{"formula": "sulfur impurity at the asymmetric Σ9 CSL boundary on (111)/(-1-15), tilted about [1-10], in fcc Cu", "case": "one solute atom per 1.00 nm²", "xc": "r2SCAN meta-GGA", "remark": "not checked against measurements", "E(solute at its most stable site on either fracture surface) − E(solute on a substitutional site in bulk Cu) [eV]": -2.84}